First-principles data

Q: What does r2SCAN meta-GGA give for the (102) twin boundary of NiSi with the MnP structure (remark: not checked against measurements)?
A: The interfacial energy of the grain boundary is 0.639 J/m² and the excess volume per unit area is 0.07 Å.

Q: What does ωB97M-V//r2SCAN+rVV10 give for Zr(NEtMe)4 adsorbed on amorphous SiO2 with 4.1 Si-CH3 per nm² (coverage 0.69 per nm², intact) (remark: not checked against measurements; one small patch, and a learned potential made the glass)?
A: The binding energy to the surface (negative if bound) is -1.00 eV.

Task: estimate the HSE06 (partly with r2SCAN force constants) + T-matrix and Boltzmann transport result for substitutional carbon on the boron site in cubic BAs (F-43m) (charge state +1, free-carrier scattering neglected, defect concentration 1 × 10²⁰ cm⁻³) (remark: the same calculation in r2SCAN missed its lab check on dopants that give free carriers).
Answer: average phonon-defect scattering rate at 1.5 THz due to the mass difference only 5.5e-05 ns⁻¹, average phonon-defect scattering rate at 2 THz due to the mass difference only 0.00018 ns⁻¹, average phonon-defect scattering rate at 3 THz due to the mass difference only 0.0010 ns⁻¹, average phonon-defect scattering rate at 4 THz due to the mass difference only 0.0047 ns⁻¹, average phonon-defect scattering rate at 6 THz due to the mass difference only 0.016 ns⁻¹ and average phonon-defect scattering rate at 8 THz due to the mass difference only 0.0037 ns⁻¹

Task: estimate the r2SCAN meta-GGA result for an O atom (bonded to 2 In and 1 Zn; to 2 In and 2 Zn without the defect; 2.99 Å from the defect) at an O vacancy holding one H (charge +1; as H on metal; the missing O was bonded to 1 In, 1 Ga and 2 Zn; nearest metals Zn at 1.6 Å, In at 2.2 Å, Zn at 2.6 Å, Ga at 3.1 Å and In at 3.4 Å) in amorphous InGaZnO4 quenched at 270 K/ps (remark: such values missed their lab check; a learned potential made the glass; includes a lasting rearrangement of the glass).
Answer: ¹⁷O NMR quadrupolar coupling parameter C_Q 4.28 MHz and EFG asymmetry parameter η 0.87

Task: estimate the harmonic transition-state theory on r2SCAN+rVV10//rev-vdW-DF2 result for W(CO)4* dissociation to W(CO)3* + CO* on Si-terminated WSi2(112) (tetragonal phase) (remark: the same calculation in rev-vdW-DF2 missed its lab check on barriers; no saddle, as the path falls straight to the products).
Answer: log10 k_fwd (s⁻¹) at 200 °C 10.0, log10 k_fwd (s⁻¹) at 300 °C 10.6, log10 k_fwd (s⁻¹) at 400 °C 11.0 and log10 of the backward rate constant in site⁻¹ s⁻¹ at 300 °C and unit coverages 8.5

Task: estimate the GGA-PBEsol result for a 2-atom Zn cluster on bare Ti-terminated TiN(111) (putative global minimum, unreacted with the surface) (remark: the same calculation in r2SCAN+rVV10 missed its lab check; the slab's magnetism may be an artefact).
Answer: Eb/n relative to isolated adatoms (positive = attractive) 0.07 eV, reaction energy for cluster(N) → cluster(N−1) + isolated adatom, all adsorbed 0.15 eV, E_form per atom (vs. bulk metal) -0.37 eV and Eb/n relative to isolated gas-phase atoms (positive = bound) 1.95 eV

Task: estimate the DD-r2SCAN result for substitutional nickel on the silicon site in sinoite (Si2N2O) (ground-state configuration in each charge state) (remark: not checked against measurements).
Answer: relaxation volume in charge state -2 with the Fermi level at the valence band maximum 14.4 Å3 and defect relaxation volume in charge state -2 at EF = E_CBM -5.9 Å3

Task: estimate the r2SCAN meta-GGA result for H_i migration in cubic IrAl (Pm-3m) (at the top of the highest barrier on the 3D diffusion pathway, 1 Ir and 2 Al neighboring H) (remark: the real crystal is probably full of vacancies, unlike this ideal one).
Answer: energy ħω of the lower of the two H modes transverse to the diffusion path (frozen lattice) 194 meV and upper local-mode energy ħω_⊥ of hydrogen transverse to the path (frozen host) 216 meV

Task: estimate the ωB97M-V/SMD//B3LYP-D4 result for the aqueous cleavage of the Si-H bond of SiH2(GeH3)-H (a cluster model of SiGe) by OH⁻ (3 further explicit waters, etchant at 1 mol/L, associative path) (remark: this method missed its lab check; in ωB97M-V/SMD it lies below a neighboring minimum, so is no barrier from that side).
Answer: free energy of the third activated complex (H transfer) relative to the sum of the individual reactant free energies at 25 °C 52.8 kJ/mol

Q: What does ωB97X-D3(BJ) give for the TS of the protolysis SiH3N(CH3)2(g) + HI(g) → SiH2IN(CH3)2(g) + H2(g) (reaction path with spin multiplicity 1)?
A: The imaginary frequency magnitude is 498 cm^-1, the length of the extra silicon-hydrogen bond connecting the two reaction partners is 1.86 Å, the Mayer bond order for the additional inter-reactant Si-H bond is 0.20 and the overall charge on the first reactant's atoms by Hirshfeld (stockholder) partitioning is 0.32 e.

Task: estimate the binary-encounter-Bethe (BEB) theory on Hartree-Fock orbitals with an ωB97M-V threshold result for gaseous HfF4(SMe2) (name: (dimethyl sulfide)tetrafluorohafnium) (remark: not checked against measurements; Hartree-Fock's electronic state may differ from DFT's).
Answer: electron-impact ionisation rate coefficient for Maxwellian electrons at kT = 2 eV 1.4e-16 m³/s, electron-impact ionisation rate coefficient for Maxwellian electrons at kT = 3 eV 1.4e-15 m³/s, electron-impact ionisation rate coefficient for Maxwellian electrons at kT = 5 eV 1.1e-14 m³/s and electron-impact ionisation rate coefficient for Maxwellian electrons at kT = 10 eV 7.5e-14 m³/s

Task: estimate the transition-state theory on HSE06-D3(BJ)//r2SCAN+rVV10 with a ωB97M-V cluster correction result for the reaction SiCl4(g) → SiCl3* + Cl* (dissociative adsorption) at the two atoms of one dimer (bare Si and bare Si) on otherwise Cl-terminated Si(001)-(2×1) (computational cell spanning 2.36 nm^2) (remark: r2SCAN+rVV10 missed its lab check on barriers).
Answer: decadic logarithm of the rate of passage over the barrier (s⁻¹ per empty site) starting from gas at 1 Torr and 400 °C 0.1, decadic logarithm of the rate of passage over the barrier (s⁻¹ per empty site) starting from gas at 1 Torr and 600 °C 0.4, decadic logarithm of the rate of passage over the barrier (s⁻¹ per empty site) starting from gas at 1 Torr and 800 °C 0.7, decadic logarithm of the rate of passage over the barrier (s⁻¹ per empty site) starting from gas at 1 Torr and 1000 °C 0.9, log10(k/s⁻¹) from the adsorbed state at 400 °C 6.7 and log10(k/s⁻¹) from the adsorbed state at 600 °C 7.9